- Zr₅Al₃C (space group P6₃/mcm, #193), r2SCAN structure: PBEsol + Boltzmann transport with a constant mean free path (remark: not checked against measurements) orbital magnetoresistance with the field perpendicular to the current (three-axis average, field × mean free path = 100 T nm) 4.1 %, orbital magnetoresistance with the field perpendicular to the current (three-axis average, field × mean free path = 1000 T nm) 75 %, orbital magnetoresistance with field parallel to current (average of three axes, B times mean free path = 100 T nm) 2.7 %, orbital magnetoresistance with field parallel to current (average of three axes, B times mean free path = 1000 T nm) 41 %
- A15 V₃Ir, r2SCAN structure: HSE06 + Boltzmann transport with a constant mean free path (remark: not checked against measurements) orbital magnetoresistance with the field perpendicular to the current (three-axis average, field × mean free path = 100 T nm) 2.2 %, orbital magnetoresistance with the field perpendicular to the current (three-axis average, field × mean free path = 1000 T nm) 57 %, orbital magnetoresistance with field parallel to current (average of three axes, B times mean free path = 100 T nm) 0.15 %, orbital magnetoresistance with field parallel to current (average of three axes, B times mean free path = 1000 T nm) 2.8 %
- beta-TiCu₄, r2SCAN structure, axes b < a < c: r²SCAN + Boltzmann transport with a constant mean free path (remark: not checked against measurements) orbital magnetoresistance with the field perpendicular to the current (three-axis average, field × mean free path = 100 T nm) 2.0 %, orbital magnetoresistance with the field perpendicular to the current (three-axis average, field × mean free path = 1000 T nm) 47 %, orbital magnetoresistance with field parallel to current (average of three axes, B times mean free path = 100 T nm) 1.2 %, orbital magnetoresistance with field parallel to current (average of three axes, B times mean free path = 1000 T nm) 20 %
- Ru7B3 (space group P63mc), r2SCAN structure: r²SCAN + spin-orbit coupling + Boltzmann transport with a constant mean free path (remark: not checked against measurements) orbital magnetoresistance with the field perpendicular to the current (three-axis average, field × mean free path = 100 T nm) 4.1 %, orbital magnetoresistance with the field perpendicular to the current (three-axis average, field × mean free path = 1000 T nm) 76 %, orbital magnetoresistance with field parallel to current (average of three axes, B times mean free path = 100 T nm) 1.6 %, orbital magnetoresistance with field parallel to current (average of three axes, B times mean free path = 1000 T nm) 22 %
- rock salt YTe (space group Fm-3m, #225), r2SCAN structure: r²SCAN + Boltzmann transport with a constant mean free path (remark: not checked against measurements; without dispersion, so weakly bound layers or chains may lie too far apart; the lattice has imaginary phonons at 295 K in one or more functionals) orbital magnetoresistance with the field perpendicular to the current (three-axis average, field × mean free path = 100 T nm) 0.89 %, orbital magnetoresistance with the field perpendicular to the current (three-axis average, field × mean free path = 1000 T nm) 14 %, orbital magnetoresistance with field parallel to current (average of three axes, B times mean free path = 100 T nm) 0.57 %, orbital magnetoresistance with field parallel to current (average of three axes, B times mean free path = 1000 T nm) 3.9 %
- Cu3AsS4 (space group P-43m), r2SCAN structure: HSE06 + Boltzmann transport with a constant mean free path (remark: not checked against measurements) orbital magnetoresistance with the field perpendicular to the current (three-axis average, field × mean free path = 100 T nm) 2.8 %, orbital magnetoresistance with the field perpendicular to the current (three-axis average, field × mean free path = 1000 T nm) 95 %, orbital magnetoresistance with field parallel to current (average of three axes, B times mean free path = 100 T nm) 2.1 %, orbital magnetoresistance with field parallel to current (average of three axes, B times mean free path = 1000 T nm) 25 %
- HfRuP (space group P-62m, #189), r2SCAN structure: r²SCAN + Boltzmann transport with a constant mean free path (remark: not checked against measurements) orbital magnetoresistance with the field perpendicular to the current (three-axis average, field × mean free path = 100 T nm) 2.5 %, orbital magnetoresistance with the field perpendicular to the current (three-axis average, field × mean free path = 1000 T nm) 58 %, orbital magnetoresistance with field parallel to current (average of three axes, B times mean free path = 100 T nm) 1.2 %, orbital magnetoresistance with field parallel to current (average of three axes, B times mean free path = 1000 T nm) 25 %
- TiGeSb (space group P4/nmm, #129), r2SCAN structure: r²SCAN + Boltzmann transport with a constant mean free path (remark: not checked against measurements) orbital magnetoresistance with the field perpendicular to the current (three-axis average, field × mean free path = 100 T nm) 1.1 %, orbital magnetoresistance with the field perpendicular to the current (three-axis average, field × mean free path = 1000 T nm) 37 %, orbital magnetoresistance with field parallel to current (average of three axes, B times mean free path = 100 T nm) 0.50 %, orbital magnetoresistance with field parallel to current (average of three axes, B times mean free path = 1000 T nm) 14 %
- CaCu₂P₂ (space group I4/mmm, #139), r2SCAN structure: LAK + Boltzmann transport with a constant mean free path (remark: not checked against measurements) orbital magnetoresistance with the field perpendicular to the current (three-axis average, field × mean free path = 100 T nm) 2.0 %, orbital magnetoresistance with the field perpendicular to the current (three-axis average, field × mean free path = 1000 T nm) 58 %, orbital magnetoresistance with field parallel to current (average of three axes, B times mean free path = 100 T nm) 0.61 %, orbital magnetoresistance with field parallel to current (average of three axes, B times mean free path = 1000 T nm) 7.9 %
- LaNiAsO (space group P4/nmm, #129), r2SCAN structure: r²SCAN + Boltzmann transport with a constant mean free path (remark: not checked against measurements) orbital magnetoresistance with the field perpendicular to the current (three-axis average, field × mean free path = 100 T nm) 0.43 %, orbital magnetoresistance with the field perpendicular to the current (three-axis average, field × mean free path = 1000 T nm) 29 %, orbital magnetoresistance with field parallel to current (average of three axes, B times mean free path = 100 T nm) 0.21 %, orbital magnetoresistance with field parallel to current (average of three axes, B times mean free path = 1000 T nm) 12 %
- Nb₅Si₃B (space group P6₃/mcm, #193), r2SCAN structure: r²SCAN + spin-orbit coupling + Boltzmann transport with a constant mean free path (remark: not checked against measurements) orbital magnetoresistance with the field perpendicular to the current (three-axis average, field × mean free path = 100 T nm) 4.2 %, orbital magnetoresistance with the field perpendicular to the current (three-axis average, field × mean free path = 1000 T nm) 84 %, orbital magnetoresistance with field parallel to current (average of three axes, B times mean free path = 100 T nm) 1.8 %, orbital magnetoresistance with field parallel to current (average of three axes, B times mean free path = 1000 T nm) 26 %
- La₂Ir₃Ge₅ (space group Ibam, #72), r2SCAN structure, axes c < a < b: r²SCAN + spin-orbit coupling + Boltzmann transport with a constant mean free path (remark: not checked against measurements) orbital magnetoresistance with the field perpendicular to the current (three-axis average, field × mean free path = 100 T nm) 4.3 %, orbital magnetoresistance with the field perpendicular to the current (three-axis average, field × mean free path = 1000 T nm) 94 %, orbital magnetoresistance with field parallel to current (average of three axes, B times mean free path = 100 T nm) 1.7 %, orbital magnetoresistance with field parallel to current (average of three axes, B times mean free path = 1000 T nm) 26 %
- YRu₃B₂ (space group P6/mmm, #191), r2SCAN structure: LAK + Boltzmann transport with a constant mean free path (remark: not checked against measurements) orbital magnetoresistance with the field perpendicular to the current (three-axis average, field × mean free path = 100 T nm) 1.6 %, orbital magnetoresistance with the field perpendicular to the current (three-axis average, field × mean free path = 1000 T nm) 38 %, orbital magnetoresistance with field parallel to current (average of three axes, B times mean free path = 100 T nm) 0.81 %, orbital magnetoresistance with field parallel to current (average of three axes, B times mean free path = 1000 T nm) 16 %
- CaAu2Si2 (space group I4/mmm), r2SCAN structure: PBEsol + Boltzmann transport with a constant mean free path (remark: not checked against measurements) orbital magnetoresistance with the field perpendicular to the current (three-axis average, field × mean free path = 100 T nm) 0.66 %, orbital magnetoresistance with the field perpendicular to the current (three-axis average, field × mean free path = 1000 T nm) 20 %, orbital magnetoresistance with field parallel to current (average of three axes, B times mean free path = 100 T nm) 0.24 %, orbital magnetoresistance with field parallel to current (average of three axes, B times mean free path = 1000 T nm) 10 %
- SrPtIn (space group Pnma, #62), r2SCAN structure, axes b < a < c: r²SCAN + Boltzmann transport with a constant mean free path (remark: not checked against measurements) orbital magnetoresistance with the field perpendicular to the current (three-axis average, field × mean free path = 100 T nm) 2.7 %, orbital magnetoresistance with the field perpendicular to the current (three-axis average, field × mean free path = 1000 T nm) 63 %, orbital magnetoresistance with field parallel to current (average of three axes, B times mean free path = 100 T nm) 1.4 %, orbital magnetoresistance with field parallel to current (average of three axes, B times mean free path = 1000 T nm) 24 %
- L12 ZrRh₃ (space group Pm-3m, #221), r2SCAN structure: LAK + Boltzmann transport with a constant mean free path (remark: not checked against measurements) orbital magnetoresistance with the field perpendicular to the current (three-axis average, field × mean free path = 100 T nm) 0.36 %, orbital magnetoresistance with the field perpendicular to the current (three-axis average, field × mean free path = 1000 T nm) 18 %, orbital magnetoresistance with field parallel to current (average of three axes, B times mean free path = 100 T nm) 0.17 %, orbital magnetoresistance with field parallel to current (average of three axes, B times mean free path = 1000 T nm) 3.9 %
- TaCoSi (space group Pnma), r2SCAN structure, axes b < a < c: r²SCAN + Boltzmann transport with a constant mean free path (remark: not checked against measurements) orbital magnetoresistance with the field perpendicular to the current (three-axis average, field × mean free path = 100 T nm) 2.3 %, orbital magnetoresistance with the field perpendicular to the current (three-axis average, field × mean free path = 1000 T nm) 76 %, orbital magnetoresistance with field parallel to current (average of three axes, B times mean free path = 100 T nm) 0.85 %, orbital magnetoresistance with field parallel to current (average of three axes, B times mean free path = 1000 T nm) 20 %
- SrPdGe₃ (space group I4mm, #107), r2SCAN structure: LAK + Boltzmann transport with a constant mean free path (remark: not checked against measurements) orbital magnetoresistance with the field perpendicular to the current (three-axis average, field × mean free path = 100 T nm) 1.5 %, orbital magnetoresistance with the field perpendicular to the current (three-axis average, field × mean free path = 1000 T nm) 42 %, orbital magnetoresistance with field parallel to current (average of three axes, B times mean free path = 100 T nm) 0.68 %, orbital magnetoresistance with field parallel to current (average of three axes, B times mean free path = 1000 T nm) 14 %
- Nb₄B₃C₂ (space group Cmcm, #63), r2SCAN structure, axes c < a < b: r²SCAN + Boltzmann transport with a constant mean free path (remark: not checked against measurements) orbital magnetoresistance with the field perpendicular to the current (three-axis average, field × mean free path = 100 T nm) 4.4 %, orbital magnetoresistance with the field perpendicular to the current (three-axis average, field × mean free path = 1000 T nm) 88 %, orbital magnetoresistance with field parallel to current (average of three axes, B times mean free path = 100 T nm) 2.2 %, orbital magnetoresistance with field parallel to current (average of three axes, B times mean free path = 1000 T nm) 22 %
- Ca₂In (space group Pnma, #62), r2SCAN structure, axes b < a < c: LAK + Boltzmann transport with a constant mean free path (remark: not checked against measurements) orbital magnetoresistance with the field perpendicular to the current (three-axis average, field × mean free path = 100 T nm) 3.5 %, orbital magnetoresistance with the field perpendicular to the current (three-axis average, field × mean free path = 1000 T nm) 94 %, orbital magnetoresistance with field parallel to current (average of three axes, B times mean free path = 100 T nm) 1.5 %, orbital magnetoresistance with field parallel to current (average of three axes, B times mean free path = 1000 T nm) 24 %
- YPdPb (space group P-62m, #189), r2SCAN structure: LAK + Boltzmann transport with a constant mean free path (remark: not checked against measurements) orbital magnetoresistance with the field perpendicular to the current (three-axis average, field × mean free path = 100 T nm) 1.4 %, orbital magnetoresistance with the field perpendicular to the current (three-axis average, field × mean free path = 1000 T nm) 44 %, orbital magnetoresistance with field parallel to current (average of three axes, B times mean free path = 100 T nm) 0.54 %, orbital magnetoresistance with field parallel to current (average of three axes, B times mean free path = 1000 T nm) 16 %
- SrPb (space group Cmcm, #63), r2SCAN structure, axes c < a < b: PBEsol + Boltzmann transport with a constant mean free path (remark: not checked against measurements) orbital magnetoresistance with the field perpendicular to the current (three-axis average, field × mean free path = 100 T nm) 1.2 %, orbital magnetoresistance with the field perpendicular to the current (three-axis average, field × mean free path = 1000 T nm) 35 %, orbital magnetoresistance with field parallel to current (average of three axes, B times mean free path = 100 T nm) 0.64 %, orbital magnetoresistance with field parallel to current (average of three axes, B times mean free path = 1000 T nm) 9.7 %
- Ca₆Cu₂Sn₇ (space group C2/m, #12), r2SCAN structure, axes b < c < a: r²SCAN + spin-orbit coupling + Boltzmann transport with a constant mean free path (remark: not checked against measurements) orbital magnetoresistance with the field perpendicular to the current (three-axis average, field × mean free path = 100 T nm) 2.8 %, orbital magnetoresistance with the field perpendicular to the current (three-axis average, field × mean free path = 1000 T nm) 87 %, orbital magnetoresistance with field parallel to current (average of three axes, B times mean free path = 100 T nm) 1.3 %, orbital magnetoresistance with field parallel to current (average of three axes, B times mean free path = 1000 T nm) 21 %
- RbGa₇ (space group R-3m, #166), r2SCAN structure: HSE06 + Boltzmann transport with a constant mean free path (remark: not checked against measurements) orbital magnetoresistance with the field perpendicular to the current (three-axis average, field × mean free path = 100 T nm) 2.8 %, orbital magnetoresistance with the field perpendicular to the current (three-axis average, field × mean free path = 1000 T nm) 88 %, orbital magnetoresistance with field parallel to current (average of three axes, B times mean free path = 100 T nm) 1.8 %, orbital magnetoresistance with field parallel to current (average of three axes, B times mean free path = 1000 T nm) 37 %